(NO)(AsF6) (I213, No. 199), element: O
functional: BSE on r2SCAN
BSE core-exciton binding energy of the first O K-edge peak: 8.4 eV
linear dichroism at the O 1s absorption edge: 0.00 Mb